Task: estimate the r²SCAN result for a (112̄0) slab of CdAl₄As₄Se (R3m).
Answer: surface energy 0.71 J/m²

Q: What does optB86b-vdW give for La₂YC₆ (C2/m)?
A: The density is 5.16 g/cm³, the energy above competing phases is 24 meV/atom and the states at Fermi level is 0.32 per eV per atom.

Task: estimate the AMSET (on HSE06's bands) result for InAsSe (Pm) (wavelength: 850, thickness: 600, diameter: 5, bias: 1.2, gap: HSE06, bands: hse06).
Answer: mobility of electrons in the photodiode 91.1 cm²/(V s) and mobility of holes in the photodiode 28.7 cm²/(V s)

Task: estimate the r2SCAN0 result for thallium(I) borohydride (P4₂/nmc).
Answer: theoretical band gap 5.43 eV